At the transition-state theory on optB88-vdW//r2SCAN+rVV10 (no better than guessing on published processes) level, the initial uptake of MoO2Br2 after the inhibitor (dimethylamino)trimethylsilane (100 Pa; a layer with a one-molecule gap in each cell wherever it stays) on bare Mo(110) surface versus an amorphous Si3N4 surface with 4.3 NH2 per nm² and 4.3 NH per nm² (under 10 Pa of precursor) (remark: r2SCAN+rVV10 missed its lab check on sticking probabilities; first steps on ideal surfaces, not a film's selectivity; one patch of a glass that a learned potential made; the slab has a lower form; this approach missed its lab check on selectivity; uptake on Mo(110) may be too high) shows a decadic logarithm of the uptake rate ratio r(Mo(110))/r(Si3N4) at 250 °C of 0.0, a decadic logarithm of the uptake rate ratio r(Mo(110))/r(Si3N4) at 400 °C of 0.0 and a decadic logarithm of the uptake rate ratio r(Mo(110))/r(Si3N4) at 550 °C of 0.1.